Calculated properties

formula & case & theory & remark & result \\
\hline
dissociation of adsorbed HCOOH into adsorbed COOH and H on Rh(211) with 1.7 preadsorbed Cp ligands per nm² & 1.78 nm² of surface per periodic cell & optB88-vdW//rev-vdW-DF2 & the same calculation in rev-vdW-DF2 missed its lab check on clean surfaces' barriers; the barrier may be too high, as the path starts above the reactants' lowest state; the layer rearranges into a higher form than its reference, and a lower one may exist; the search may have missed a lower arrangement of the layer; the saddle is mainly another motion than the bond's breaking; the clean surface's cell may differ in width & ΔE_TS relative to the clean surface (gas-phase reference for both) 0.28 eV \\
clean (111) surface of platinum & O atom (in C12H9Co2O6; bonded to C; O-C 1.14 Å; one of 2 alike) of reacted dicobalt hexacarbonyl tert-butylacetylene (split into C12H9Co2O6 (on Pt) and H (on Pt)), surface concentration Γ = 0.94 nm⁻² & PBEsol ΔSCF on r2SCAN+rVV10 geometries & not checked against measurements; other products may be lower; a charge-transfer final state, so the main line may lie higher & ΔE_B(O 1s) + Φ(adsorbate-free surface), relative to gaseous Co2(CO)6(HC≡CtBu), O bonded to C -1.19 eV \\
CH3C(O)CHCCH* → CH2C(O)CHCCH* + H* on the Sc/Si-terminated ScSi(010) surface (lattice constants c < a < b) & - & RPBE//rev-vdW-DF2 & - & reaction barrier measured from the adsorbed reactant 1.27 eV \\
bare Al(111) & ordered monolayer of the sulfonic acid C10H5F17O3S (R-SO3H → RSO3* + ½ H2, R = 1H,1H,2H,2H-perfluorodecyl), 3.63 molecules per nm², 1 per cell & BEEF-vdW on rev-vdW-DF2 geometries & this kind of calculation missed its lab check; such changes were mostly too negative; a thicker slab binds a little more weakly & WF shift vs. uncoated substrate 0.84 eV \\
amorphous Ga-Zn oxide (Ga:Zn = 5:1) & O atom (bonded to 2 Ga and 1 Zn; 2.76 Å from the defect) at interstitial H (charge -1; as a hydroxyl; nearest metals Ga at 2.4 Å, Ga at 2.5 Å, Ga at 2.6 Å, Ga at 2.6 Å and Ga at 2.9 Å) & HSE06 on r2SCAN geometries & such values missed their lab check; a learned potential made the glass; metals trap two of the electrons; includes a lasting rearrangement of the glass & ¹⁷O quadrupole coupling constant (C_Q) -3.77 MHz \\
gas-phase dissociative attachment (e + TaCl4(OSiH3) → SiH3O⁻ + TaCl4) & - & CCSD(T)//ωB97X-D3(BJ) & not checked against measurements & 0 K thermochemical threshold energy 1.56 eV \\
w-aluminium nitride & Ga_{Al}-C_{N} complex, q = +1, S = 1, approximate C1 symmetry & HSE06 & - & N↑ − N↓ summed over all Al atoms 0.18 electrons; N↑ − N↓ summed over all C atoms 1.22 electrons; N↑ − N↓ summed over all Ga atoms 0.02 electrons; N↑ − N↓ summed over all N atoms 0.57 electrons \\
bare Mo(110) & band of the wag of NH2 bonded to Mo and N (one mode per cell) at the reacting site after the step N2H4 → NHNH2* + H* (N2H4 dissociates at a bond to H), 1.1 nm² cell & r2SCAN+rVV10 & not checked against measurements; the product may have lower forms & IR intensity per cell from the dynamic dipole normal to the surface 22 km/mol \\